Computed values

Crystal, Symmetry, System, Functional, Calculated band gap Eg [eV]
Mn2GeSe4, #121, uniaxially strained by -0.8% along [001], HSE12s, 2.10